compound; method; remark; decadic logarithm of the forward rate coefficient in s⁻¹ at 200 °C; decadic logarithm of the forward rate coefficient in s⁻¹ at 300 °C; decadic logarithm of the forward rate coefficient in s⁻¹ at 400 °C; log10(k_rev/s⁻¹) at 300 °C, per site at unit coverages
reaction MoO(OH)Br₂* → MoOBr₂* + OH* on Mo/Si-terminated tetragonal MoSi₂(110); harmonic transition-state theory on optB88-vdW//rev-vdW-DF2; the same calculation in rev-vdW-DF2 missed its lab check on barriers; 5.0; 6.2; 7.1; 7.2